First-principles data

| Formula | System | Method | Remark | Result |
|---|---|---|---|---|
| missing arsenic atom near the interface of Al0.25Ga0.75As coherently grown on GaAs(001) | 7.8 Å deep in Al0.25Ga0.75As from interface 2, site coordinated by 1 Al and 3 Ga | HISS | one site in one model; a metastable level in HSE06; the same calculation in HSE06 missed its lab check | energy of the +3/+2 transition level relative to the valence-band edge of GaAs 0.19 eV; energy of the +1/0 transition level relative to the valence-band edge of GaAs 0.94 eV; energy of the 0/-1 transition level relative to the valence-band edge of GaAs 0.93 eV |
| O-containing As vacancy near the interface of Al2O3 on an Ga-terminated GaAs(001) surface | GaAs side, 1.7 Å from interface 1, i.e. the upper (001) face of GaAs with cation termination meeting Al2O3 | HSE | one site in one model; this method missed its lab check | energy of the +1/-1 transition level relative to the valence-band edge of GaAs 1.00 eV |
| oxygen vacancy (V_O) close to the interface of gallium-terminated GaAs(001) with HfO2 | 2.3 Å into the amorphous HfO2 from interface 2, the lower cation-terminated (001) face of GaAs against HfO2, at a site bonded to 3 Hf | TASK | one site in one model; one charge is only metastable; the defect moves or rebonds away from this site; a charge may be bound only by the small cell; the same calculation in HSE06 missed its lab check | energy of the +1/0 transition level relative to the valence-band edge of GaAs 2.33 eV |
| an As vacancy near the interface of pseudomorphic In0.5Ga0.5P on GaAs(001) | 2.1 Å into the GaAs from interface 1, at a site bonded to 4 Ga | HISS | one site in one model; a metastable level in HSE06; the defect moves or rebonds away from this site; includes a wider rearrangement of the stack; not converged with the cell's size; the same calculation in HSE06 missed its lab check | energy of the -2/-3 transition level relative to the valence-band edge of GaAs 0.77 eV |